Calculated properties

Task: estimate the r²SCAN result for PdSi (Pnma) (MnP-type structure, axes b < a < c, in tension along [100], other stresses relaxed).
Answer: d(Pd–Pd) (most elongated Pd–Pd bond, tensile strain ε = 12.5%) 3.207 Å